crystal	space group	experimental value	functional	energy of formation [eV per atom]
Cd3S2Se	No. 157	-	PBEsol	-0.6
zirconium titanate	No. 123	ZrTiO4 (Pbcn): formation enthalpy -2024.1 kJ/mol (298 K)	PBE+D3(BJ)-ATM	-3.1
Sc2TlP3	P-6m2	-	PBEsol	-0.7
PbBiGaTe4 (lead bismuth gallium telluride)	No. 119	-	PBEsol	-0.1